formula & space group & system & functional & result \\
\hline
Cu9O2(PO4)4(OH)2 & P-1 & (010) surface, ending in O over CuO & r²SCAN & surface energy σ 0.41 J/m² \\
Ni₄Ir₃(103) surface & I4/mmm & outermost layer Ni, subsurface Ni and Ir & r²SCAN & sphere-integrated magnetic moment of the topmost nickel atoms 0.94 μB; sphere-integrated magnetic moment of the topmost iridium atoms 0.50 μB \\